Rb2AgLuF6 [I4/m], (001) surface by r²SCAN (remark: about 1.6 eV more on a face of like energy) -> depth of the conduction band minimum below the vacuum level in semilocal DFT 1.03 eV, ionization potential (semilocal DFT) 4.49 eV
tetragonal radium thulium oxide (Ra₃Tm₂O₆) [I4/mmm, no. 139] by r²SCAN (remark: 4f moments left out) -> net spin moment 0.00 μB/atom
Cu2Te3 [C2/m] by optB86b-vdW -> ρ 7.33 g/cm^3, E_hull (compound itself excluded from the hull) 34 meV per atom, DOS at EF 0.41 per eV per atom
monoclinic palladium diselenide [C2/c, no. 15] by HSEsol -> net spin moment 0.00 μB/atom
Ca2AgMn2V3O12 [I41/acd] by r²SCAN+U -> net spin moment 0.00 μB/atom
triclinic copper niobium oxide (Cu₃Nb₂O₈) [P1̄, no. 2], compare: mixture by BEEF-vdW against the same mixture relaxed again -> ΔE vs. competing-phase mixture (BEEF-vdW) 50 meV per atom
tetragonal La-Au-In compound LaAu₄In₂ (001) [I4/mmm, no. 139] by r²SCAN -> vacuum work function 4.22 eV
PrCrF6 [Fm-3m] by r²SCAN+U -> ρ 3.40 g/cm^3, E_hull (compound itself excluded from the hull) 97 meV per atom
tetragonal copper mercury aluminum telluride (CuHg₂AlTe₄) [I4̄, no. 82] by r²SCAN -> bulk modulus B 47 GPa
hexagonal Er-Rh-Sn compound ErRhSn (112̄1) [P6̄2m, no. 189], slab: large by RPBE -> OH adsorption energy (RPBE) -1.32 eV
orthorhombic Zr-Zn-Al compound Zr₂Zn₂Al [Fdd2, no. 43] by r²SCAN -> formation energy -0.40 eV/atom
Ni13Al4Sb2Si2O28 [C2/m] by r²SCAN+U -> theoretical band-gap energy 2.67 eV
orthorhombic yttrium nickel germanide (YNiGe) [Pnma, no. 62] by r²SCAN -> ρ 6.92 g/cm^3, E_hull (compound itself excluded from the hull) -35 meV per atom, E_coh per atom 5.05 eV/atom, DOS at EF 0.54 per eV per atom
tetragonal hafnium germanide (Hf₃Ge) [P4₂/n, no. 86], beryllium at an interstitial site (Beᵢ) by r²SCAN -> Be–host binding energy for a single guest atom -0.89 eV, change in cell volume induced by one extra beryllium atom 9.5 Å³, Be-induced change in net cell magnetic moment (one atom added) 0.00 μB
triclinic barium cobalt iron oxide (Ba₁₆Co₁₅FeO₄₈) [P1, no. 1] by r²SCAN+U -> ρ 6.07 g/cm^3, E_hull (compound itself excluded from the hull) 1 meV per atom
monoclinic strontium magnesium ruthenium phosphide (SrMg₃₁Ru₃₂P₃₂) [Cm, no. 8] by r²SCAN -> net spin moment 0.00 μB/atom
tetragonal calcium niobium nitride (CaNbN₂) [I4₁/amd, no. 141] by r²SCAN -> volume 12.1 Å³ per atom
hexagonal bismuth niobium telluride (BiNb₃Te₃) [P6₃/m, no. 176] by r²SCAN+rVV10 -> net spin moment 0.00 μB/atom
CuGeAsS [R3m], (11-20) surface by RPBE -> Ead of H using RPBE 0.03 eV
CuMn2Te4 [Fd-3m] by r²SCAN -> maximum local moment m_max 3.95 μB, magnetization 0.46 T, Fermi-level spin polarization magnitude 75 %, energy gain of the FM state over the most stable alternative spin configuration 65 meV per magnetic atom
Ir3Ge [I4/mcm], (101) surface, sites: 1 by RPA, on RPBE's structures -> ΔE_H* (RPA) -0.54 eV
Hf2Ni2Sn [P42/mnm] by r²SCAN -> formation energy -0.58 eV/atom
cubic vanadium iridium silicide (V₆IrSi) [F4₁32, no. 210], (110) slab by r²SCAN -> surface energy γ 3.20 J/m^2
orthorhombic tantalum monoboride (150) [Cmcm, no. 63] by r²SCAN -> surface energy γ 3.67 J/m^2